Calculated properties

low-density amorphous InGaZnO4 (5.53 g/cm³), In atom (neighbours O at 2.10, 2.13, 2.14 and 2.19 Å; H at 1.83 Å; nearest metal Zn at 2.99 Å; 1.83 Å from the defect) at an O vacancy holding two H (charge +2; as one H on metal and a hydroxyl; the missing O was bonded to 2 In and 2 Zn; nearest metals In at 1.9 Å, In at 2.1 Å, Zn at 2.4 Å, Zn at 3.1 Å and Ga at 3.6 Å) by HSE06 on r2SCAN geometries (remark: such values missed their lab check, which had only other elements; a learned potential made the glass) => C_Q (e²qQ/h) of ¹¹⁵In 112 MHz, ηQ 0.80